Computed values

a perfect crystal of CsCl-type NiAl, pulled normal to (112) at 0 K with the lateral lattice held and no shear, in its smallest cell, which allows no slip, tension positive; DFT-r2SCAN; normal stress (at 0% strain) 0.1 GPa; normal stress (at 3% strain) 9.0 GPa; normal stress (at 6% strain) 15.6 GPa; normal stress (at 9% strain) 20.4 GPa; normal stress (at 12% strain) 23.9 GPa; normal stress (at 15% strain) 26.4 GPa
bulk fcc Cu without defects, pulled normal to (22-1) at 0 K with the lateral lattice held and no shear, in its smallest cell, which allows no slip, tension positive; RPBE; normal stress (at 30% strain) 17.0 GPa; normal stress (at 33% strain) 16.4 GPa
interstitial O at the Σ9 (114)[1-10] symmetric tilt grain boundary in bcc Mo, one O atom per 0.21 nm² of boundary, pulled along its normal at 0 K with the lateral lattice held, 36-site bicrystal 4.5 Å across at its narrowest with boundaries 14 Å apart, strain counted from the clean bicrystal's length, tension positive; DFT-PBEsol (remark: not fully relaxed); normal stress (at 18% strain) 14.4 GPa